With r2SCAN+rVV10, we obtain for the reaction Si-H* + Ru(EtCp)2 → Si-Ru(EtCp)* + EtCpH (Ru(EtCp)2 = bis(ethylcyclopentadienyl)ruthenium) at a full inhibitor layer of butylphosphonic acid (bound by BuPO3H2 + H* → PC4H10O3* + H2; 5.1 per nm²), less one molecule per cell, on H-passivated Si(100)-2×1 with each dimer atom bonded to one H (surface cell area 1.18 nm²) (remark: not checked against measurements; a structure isn't fully relaxed; a surface atom is drawn up, over an unknown barrier; from a constrained structure, not a true saddle; its electronic state is in doubt; other bonds change too) a ΔE‡ relative to the separated reactants of 6.10 eV and an ETS − EIS, with the adsorbed state as initial state (IS) of 6.86 eV. Calculations on Sn on As's site in In3AlAs4 (P-43m) (an ordered alloy) with HSE06 (remark: spin-orbit coupling matters here, and is left out; a charge may not be stable; not checked against measurements) yield a (+/0) donor level above the valence band of 0.11 eV and a (+/0) donor level below the conduction band of 0.93 eV. With r²SCAN, we obtain for the P_N–F_N pair in wurtzite gallium nitride (P6₃mc) (net charge 0 e) a Q_Ga (Bader, single atom at r = 3.3 Å from the defect centre) of 1.22 e, a Q_N (Bader, single atom at r = 3.3 Å from the defect centre) of -1.60 e, a Q_N (Bader, single atom at r = 3.5 Å from the defect centre) of -1.60 e, a Q_Ga (Bader, single atom at r = 3.8 Å from the defect centre) of 1.43 e, a Q_N (Bader, single atom at r = 3.9 Å from the defect centre) of -1.61 e and a Q_N (Bader, single atom at r = 4.0 Å from the defect centre) of -1.61 e. With CCSD(T)//ωB97X-D3(BJ), we obtain for the gas-phase dissociative electron attachment e⁻ + BMe2(NH2) → BMe2 + NH2⁻ (remark: not checked against measurements) an Eth (thermochemical, 0 K) of 5.09 eV. With transition-state theory on r2SCAN+rVV10, we obtain for the reaction O-H* + SiMe3(OEt) → O-SiMe3* + EtOH (first ligand exchange) on α-cristobalite SiO₂(101) with 4.9 single Si-OH groups per nm² (1.63 nm² supercell) (remark: this method missed its lab check on barriers) a log10 k (s⁻¹) for barrier crossing from the adsorbed state, 100 °C of -6.1, a log10 k (s⁻¹) for barrier crossing from the adsorbed state, 200 °C of -2.4, a log10 k (s⁻¹) for barrier crossing from the adsorbed state, 300 °C of 0.0 and a log10 k (s⁻¹) for barrier crossing from the adsorbed state, 400 °C of 1.6. With HSE06, we obtain for C on O's site in alpha-Al2O3 (R-3c) (charge 0, spin 1, about C2 symmetry, nucleus: O with 4 Al at 1.85 to 2.06 Å, 2.6 Å from the atom with the most spin, mean of 2 alike) a Fermi contact hyperfine coupling a_iso of ¹⁷O of -15.2 MHz, a ¹⁷O anisotropic HFCC A_aniso (A∥ = A_iso + 2A_aniso) of -4.75 MHz, a ¹⁷O quadrupolar coupling constant CQ of 2.39 MHz, an asymmetry parameter of the electric-field-gradient (EFG) tensor of 0.36, an integrated spin magnetization in the atom's Voronoi volume of 0.056 electrons and a spin-up minus spin-down s occupation in the atom's PAW sphere of 0.004 electrons. Calculations on the Ru adatom on hcp Ru(10-12) (ideal cut, lowest-energy termination) with RPBE (remark: not checked against measurements; uses lower magnetic states in which it wasn't relaxed) yield a formation energy with respect to the bulk of 0.32 eV. With HSE06, we obtain for an In atom (bonded to 5 O at 2.07 to 2.23 Å; 4.9 Å into the amorphous InGaZnO4 from the interface) in a stack of model 2 of the amorphous SiO₂/amorphous InGaZnO₄ heterostructure (remark: one small model of the interface) an IAO atomic charge of indium in the electronic ground state of 1.23 e. Calculations on BTO (P4mm) (tetragonal perovskite structure, in tension along [001], other stresses relaxed) with r²SCAN (remark: in r2SCAN the structure is unstable, or nearly so, even before it's strained; the structure may change to another form before the highest stress) yield an energy relative to the unstrained structure at 42.5% tensile strain of 172.9 meV/atom, an energy relative to the unstrained structure at 45% tensile strain of 198.1 meV/atom, an energy relative to the unstrained structure at 47.5% tensile strain of 226.1 meV/atom, an energy relative to the unstrained structure at 50% tensile strain of 256.6 meV/atom, an energy relative to the unstrained structure at 52.5% tensile strain of 289.1 meV/atom and an energy relative to the unstrained structure at 53.6% tensile strain of 303.1 meV/atom. With HSE06 on r2SCAN geometries, we obtain for an O atom (bonded to 1 Ga and 2 Zn; 3.46 Å from the defect) at interstitial H (charge +1; as a hydroxyl; nearest metals Ga at 2.4 Å, Zn at 2.5 Å, Ga at 2.7 Å, Ga at 3.4 Å and Zn at 3.5 Å) in amorphous InGaZnO4 of low density (5.24 g/cm³) (remark: such values missed their lab check; a learned potential made the glass) a ¹⁷O quadrupolar coupling constant C_Q of 5.10 MHz. With r²SCAN, we obtain for an O atom (bonded to 1 In and 2 Ga; 2.45 Å from the defect) at an O vacancy holding one H (charge -1; as H on metal; the missing O was bonded to 2 In and 1 Ga; nearest metals Ga at 1.8 Å, In at 1.8 Å, In at 2.0 Å, Ga at 3.2 Å and Ga at 3.2 Å) in amorphous mixed oxide of indium, gallium and zinc in the atomic proportions 1:3:2 (remark: not checked against measurements; a learned potential made the glass; it may ionize in a larger cell; metals trap two of the electrons, and in HSE06 such forms are almost never as stable as charge +1; without the cell's charged background, about 0.2 eV higher per unit of positive charge; with the core hole its sign may differ) an O 1s binding energy shift without final-state effects, relative to the O average in the defect-free film of 0.29 eV and an initial-state O 1s core-level shift (CLS) from the same atom's binding energy in the pristine structure of 0.23 eV. With transition-state theory on HSE06-D3(BJ)//r2SCAN+rVV10, we obtain for the reaction C2H5O* → C2H4O + H* at a full inhibitor layer of ethanol (bound by EtOH + OH* → C2H5O* + H2O; 3.4 per nm²) on OH-terminated a-MoO₃ (4.1 OH/nm²) as a model for molybdenum native oxide (surface cell area 1.46 nm²) (remark: r2SCAN+rVV10 missed its lab check on layers' densities and losses; an upper limit; from a constrained structure, not a true saddle; one patch of a glass that a learned potential made; the loss may only thin the layer; with estimated vibrations) a common logarithm of the net per-site reaction rate in s⁻¹ at 150 °C, competition from other reactions ignored of -0.6, a common logarithm of the net per-site reaction rate in s⁻¹ at 250 °C, competition from other reactions ignored of 2.1, a common logarithm of the net per-site reaction rate in s⁻¹ at 350 °C, competition from other reactions ignored of 3.9 and a common logarithm of the net per-site reaction rate in s⁻¹ at 450 °C, competition from other reactions ignored of 5.3. Calculations on the point defect Oᵢ in beta-silicon nitride (P6₃/m) with DD-RSH-CAM (remark: a lower state may be missing; this method missed its lab check) yield a lowest stable charge state of -2 e. Calculations on a short-circuited metal-ferroelectric-metal capacitor of P4mm PbZr₀.₅Ti₀.₅O₃(001) with NiO₂-terminated LaNiO₃(001) as the metal (17 cation planes thick, ending in PbO, ordered alloy, cubic perovskite LaNiO3 strained to fit the film, abrupt single-domain model) with r2SCAN+rVV10 (remark: this method missed its lab check; the electrode is strained by up to 5.1%; sensitive to spin; carriers spilled into the film in r2SCAN+rVV10, so barriers and fields reflect a pinned band edge, not the interface; includes any change in the interface's bonding) yield an n-type Schottky barrier for P away from the electrode relative to P toward it of 1.44 eV, an n-type SBH difference between polarization states (away from minus toward the electrode, scaled to large film thickness) of 1.70 eV and an effective screening length of 0.089 Å. With r²SCAN, we obtain for an O atom (bonded to 2 In and 2 Zn; 3.64 Å from the defect) at interstitial H (charge -1; as a hydroxyl; nearest metals Ga at 2.4 Å, Zn at 2.6 Å, Zn at 2.8 Å, In at 2.9 Å and Ga at 3.0 Å) in amorphous mixed oxide of indium, gallium and zinc in the atomic proportions 4:2:3 (remark: not checked against measurements; a learned potential made the glass; metals trap two of the electrons, and in HSE06 such forms are almost never as stable as charge +1; without the cell's charged background, about 0.2 eV higher per unit of positive charge; with the core hole its sign may differ) an O 1s binding energy shift without final-state effects, relative to the O average in the defect-free film of -0.34 eV and an initial-state O 1s core-level shift (CLS) from the same atom's binding energy in the pristine structure of 0.03 eV. Calculations on a Zn atom (bonded to 4 O; 3.46 Å from the defect) at interstitial H (charge -1; as H on metal; nearest metals In at 1.9 Å, In at 2.0 Å, Zn at 3.1 Å, Zn at 3.2 Å and In at 3.3 Å) in amorphous mixed oxide of indium, gallium and zinc in the atomic proportions 2:1:2 with LAK on r2SCAN geometries (remark: such values missed their lab check; a learned potential made the glass; the structure isn't a minimum in HSE06; usually not the lowest form at this charge) yield a C_Q(⁶⁷Zn) of -24.0 MHz. Calculations on the gas-phase reaction Sc(vinyl)Cl2 → ScCl2 + vinyl with a collision-limit estimate on ωB97M(2)//PBE0-D3(BJ) (remark: not checked against measurements) yield a log₁₀ of the upper-bound high-pressure-limit rate coefficient in s⁻¹ at 200 °C of -19.3, a log₁₀ of the upper-bound high-pressure-limit rate coefficient in s⁻¹ at 300 °C of -12.7 and a log₁₀ of the upper-bound high-pressure-limit rate coefficient in s⁻¹ at 400 °C of -8.1. With scalar-relativistic r2SCAN, we obtain for a single gas-phase pair of neutral Na and Tl atoms (lowest-energy electronic solution found) an energy separation of the two lowest-lying electronic configurations found at an internuclear distance of 1.5 Å of 0.33 eV, an energy separation of the two lowest-lying electronic configurations found at an internuclear distance of 1.6 Å of 0.25 eV, an energy separation of the two lowest-lying electronic configurations found at an internuclear distance of 1.8 Å of 0.07 eV, an energy separation of the two lowest-lying electronic configurations found at an internuclear distance of 2 Å of 0.15 eV, an energy separation of the two lowest-lying electronic configurations found at an internuclear distance of 2.2 Å of 0.39 eV and an energy separation of the two lowest-lying electronic configurations found at an internuclear distance of 2.4 Å of 0.32 eV. With r2SCAN-D4/SMD//B3LYP-D4 with 12 explicit outer waters, we obtain for the solution-phase exchange [NbO(OH)₄(H₂O)]⁻ + H₂O₂ ⇄ [NbO(O₂)(OH)₂(H₂O)₂]⁻ + H₂O (solvent: water) (ligand, in any protonation state: peroxide) (remark: not checked against measurements, and ωB97M-V/SMD's mean absolute error on binding constants is 1.8 log units) a log10(Keq) at T = 25 °C of 8.3. With r2SCAN+rVV10//rev-vdW-DF2, we obtain for the reaction MoOCl4* + SiH3* → MoOCl3* + SiH3Cl* on Mo(321) (remark: the same calculation in rev-vdW-DF2 missed its lab check; only an estimate, as no saddle converged; further bonds break past the saddle) an ETS − EIS, with the reactants adsorbed separately as the initial state of 0.67 eV. With LAK, we obtain for L21 Cu₂ZrAl (r2SCAN lattice parameters and atomic positions) an average Fermi velocity of 7.61 ×10⁵ m/s. Calculations on a free-standing β-Ga₂O₃ (-201) slab (C2/m phase) with 6 cation layers (indexed on a 12.2 × 3.0 × 5.8 Å cell, 2×1 cell, with 2 × (O replaced by 2 F) on each face per 45 Å² cell) with one-shot HSE06 on r2SCAN+rVV10 orbitals and geometries (remark: not checked against measurements; the k-mesh can miss a band edge) yield an electron affinity from the bulk CBM, averaged over both surfaces of 5.24 eV. Calculations on hexafluoroacetylacetone (enol) adsorbed on hydroxylated bixbyite Y2O3(111), with 3.1 bridging OH per nm² (non-dissociative adsorption, θ = 0.52 nm⁻²) with r2SCAN+rVV10 (remark: at best metastable, as a reacted form is lower in r2SCAN+rVV10) yield a length of the shortest adsorbate-to-surface C-Y bond of 2.78 Å, a length of the shortest adsorbate-to-surface O-Y bond of 2.43 Å, a length of the shortest adsorbate-to-surface F-Y bond of 2.54 Å and a length of the shortest adsorbate-to-surface C-O bond of 1.39 Å. Calculations on the ligand redistribution MoOF₄(g) + AlH(CH₃)₂(g) → MoH(O)F₃(g) + Al(CH₃)₂F(g) with ωB97M-V//ωB97X-D3(BJ) (ωB97X-V for some structures) (remark: not checked against measurements) yield an enthalpy of the singlet transition state for step 2 of 2 relative to the separated reactants at 298 K of -96.6 kJ mol⁻¹.